Computed values

Task: estimate the BEEF-vdW result for a slab model of the (110) surface of AlZnCuPd (thickness t ≈ 11 Å).
Answer: DOS near E<sub>F</sub> (about ±0.2 eV) 0.321 states/eV per atom

Task: estimate the DFT-LDA result for the (100) surface of TiNi martensite (8.4-Å-thick slab).
Answer: DOS near E<sub>F</sub> (about ±0.2 eV) 1.033 states/eV per atom

Q: What does hybrid DFT (HSE06) give for the (11-20) surface of O3-TiNaS<sub>2</sub> (13.9-Å-thick slab)?
A: The DOS near E<sub>F</sub> (about ±0.2 eV) is 0.251 states/eV per atom.

Task: estimate the DFT (r2SCAN) result for a slab model of the (100) surface of Ni<sub>5</sub>Rh<sub>4</sub> (~8 Å thick ({110} of the parent cubic lattice)).
Answer: DOS near E<sub>F</sub> (about ±0.2 eV) 1.062 states/eV per atom, spin polarization near the Fermi level -51.32 % and highest spin moment of any atom 1.184 μB

Q: What does DFT-LDA give for the (11-20) surface of hexagonal BiInSc<sub>4</sub>N<sub>2</sub> (space group P-6m2) (6.6-Å-thick slab)?
A: The DOS near E<sub>F</sub> (about ±0.2 eV) is 0.773 states/eV per atom.

Task: estimate the vdW-DF-cx result for the (10-10) surface of Hf2Te3 (space group R-3) (7.9 Å film).
Answer: DOS near E<sub>F</sub> (about ±0.2 eV) 0.462 states/eV per atom

Task: estimate the r²SCAN+SOC result for tetragonal Al<sub>4</sub>AuSc<sub>5</sub> (space group P4/mmm) (remark: doubtful).
Answer: DOS near E<sub>F</sub> (about ±0.2 eV) 0.588 states/eV per atom

Task: estimate the DFT (r2SCAN) result for the (110) surface of tetragonal CoTi<sub>4</sub>Zr (space group P4/mmm) (8.3-Å-thick slab) (remark: doubtful).
Answer: DOS near E<sub>F</sub> (about ±0.2 eV) 0.921 states/eV per atom, spin polarization near the Fermi level 4.86 % and highest spin moment of any atom 1.367 μB

Q: What does DFT (r2SCAN) give for the (110) surface of NiAuSn6 (space group C2/m) (9.9 Å film)?
A: The DOS near E<sub>F</sub> (about ±0.2 eV) is 0.489 states/eV per atom.

Task: estimate the hybrid DFT (HSE06) result for rhombohedral RuLa<sub>2</sub>Si (space group R3m).
Answer: DOS near E<sub>F</sub> (about ±0.2 eV) 0.679 states/eV per atom and average electron speed at the Fermi level 2.898 10⁵ m/s

Task: estimate the TASK result for the (001) surface of tetragonal RhIr<sub>2</sub> (space group I4<sub>1</sub>/amd) (11.4-Å-thick slab).
Answer: DOS near E<sub>F</sub> (about ±0.2 eV) 1.069 states/eV per atom

Task: estimate the DFT (PBEsol) result for tetragonal Sn<sub>2</sub>InY<sub>2</sub> (space group P4/mbm) (remark: doubtful).
Answer: DOS near E<sub>F</sub> (about ±0.2 eV) 0.565 states/eV per atom